Computed values

CCSD(T)//ωB97X-D3(BJ) predicts that gaseous GaMe(OMe) (name: methoxo(methyl)gallium) (remark: not checked against measurements) has an ionisation energy (vertical) of 7.57 eV, an adiabatic ionization potential of 6.58 eV, a VEA of 1.08 eV, an adiabatic electron affinity E_ea of 1.49 eV and an anion VDE of 1.77 eV.
B2GP-PLYP-D3(BJ)//ωB97X-D3(BJ) gives the gas-phase dissociation SnF(NH2)3 → Sn(NH2)3 + F (remark: not checked against measurements) a dissociation energy at 0 K of 4.97 eV.
r²SCAN + T-matrix and Boltzmann transport gives Sb_Ga in ZnInGaO4 (space group R3m, #160) (ordered model, neutral, 1e20 defects/cm³, averaged over directions) (remark: this method missed its lab check; the real, disordered material conducts heat much less well; rough, as an atom is too loosely held to be harmonic) a lattice contribution to the thermal conductivity at 200 K of 20.5 W/m·K, a lattice contribution to the thermal conductivity at 400 K of 11.1 W/m·K and a lattice contribution to the thermal conductivity at 600 K of 7.78 W/m·K.
HSE06 gives P_O in α-quartz SiO2 (space group P3221, #154) (charge 0, spin 1/2, about C1 symmetry, nucleus: O with 2 Si at 1.61 Å, 2.97 Å from the atom with the most spin) a smallest-magnitude principal value of the ¹⁷O hyperfine tensor of -8.16 MHz, an oxygen-17 hyperfine interaction tensor eigenvalue with the middle absolute value of -8.19 MHz, a ¹⁷O A-tensor eigenvalue of largest magnitude of -14.7 MHz and a core correction A_1c to the ¹⁷O Fermi-contact hyperfine coupling of 1.43 MHz.
ωB97M-V//ωB97X-D3(BJ) predicts that the reactant complex of the gas-phase abstraction Al(CH3CH(CH3)O)(CH3)2 + CH3 → Al(CH3CH(CH3)O)(CH2)(CH3) + CH4 (doublet) (remark: not checked against measurements) has an enthalpy at 298 K with respect to the infinitely separated reactants of -22.9 kJ/mol.
LDA + Landauer transport predicts that Mo at the Σ5 (310)[001] symmetric tilt grain boundary in fcc Cu (substituting for Cu, 4.95 solute atoms per nm²) (remark: the same calculation in r2SCAN missed its lab check on pure metals' clean boundaries; what a magnetic solute adds depends strongly on the functional; the functionals differ on the solute's moment; may not be converged; its magnetic state is unsure) has an increase in resistance-area product over the clean boundary of 0.741 fΩ m², an ASR (area-specific resistance) of 0.889 fΩ m², a mean electron reflectance of 50.5 % and an area-normalised Landauer conductance, G/A of 0.5683 ×10¹⁵ S/m².
HSE06 on r²SCAN geometries predicts that an O atom (bonded to 1 In and 3 Zn; 2.71 Å from the defect) at an O vacancy holding one H (charge -1; as H on metal; the missing O was bonded to 1 In and 3 Zn; nearest metals Zn at 1.5 Å, Zn at 1.8 Å, In at 2.0 Å, Zn at 2.5 Å and Zn at 3.1 Å) in amorphous In-Zn-O with In:Zn = 1:3 (remark: such values missed their lab check; a learned potential made the glass; it may ionize in a larger cell; metals trap two of the electrons, and in HSE06 such forms are almost never as stable as charge +1) has a ¹⁷O NMR quadrupolar coupling parameter C_Q of 1.59 MHz.
r²SCAN on r²SCAN+rVV10 geometries predicts that a substrate-free Hf0.5Zr0.5O2 film 8 cation layers thick, cut parallel to the (112) plane of the tetragonal P42/nmc crystal (indexed on a 3.6 × 3.6 × 5.2 Å cell, Hf and Zr in alternate planes, in-plane lattice relaxed, with areas as cut, bare) (remark: not checked against measurements) has an E_rel of the parent crystal (reference: bulk monoclinic P21/c) of 114.1 meV per cation.
HSE06 gives Hf2Ni2Sn (space group P4/mbm, #127) (remark: not checked against measurements; the lattice has imaginary phonons at 295 K in one or more functionals) a specific Sharvin conductance, (001) plane of 0.686 ×10¹⁵ S/m², a specific Sharvin conductance, (100) plane of 0.219 ×10¹⁵ S/m², a specific Sharvin conductance, (110) plane of 0.213 ×10¹⁵ S/m², a specific Sharvin conductance, (101) plane of 0.633 ×10¹⁵ S/m², a specific Sharvin conductance, (111) plane of 0.592 ×10¹⁵ S/m² and an orientation-averaged ballistic conductance per unit area of 0.418 ×10¹⁵ S/m².
PBE0-D3(BJ)//ωB97X-D3(BJ) predicts that the gas-phase dissociative electron attachment e⁻ + In(OMe)2 → In(OMe)⁻ + OCH3 (remark: not checked against measurements) has a thermodynamic energy threshold E_thr at 0 K of 0.83 eV.
PBE0-D3(BJ)//ωB97X-D3(BJ) gives dissociative electron attachment to gas-phase TiCl2(NH2) yielding TiCl(NH2)⁻ + Cl (remark: not checked against measurements) a thermodynamic energy threshold E_thr at 0 K of 4.13 eV.
harmonic transition-state theory on RPBE//rev-vdW-DF2 gives RhH(CO)3* dissociation into RhH(CO)2* and CO* on Rh(111) a log10 k_f(200 °C) in s⁻¹ of 10.2, a log10 k_f(300 °C) in s⁻¹ of 10.7, a log10 k_f(400 °C) in s⁻¹ of 11.0 and a log₁₀(k_−1/s⁻¹), reverse step, per site with θ = 1 for each reacting adsorbate, T = 300 °C of 9.4.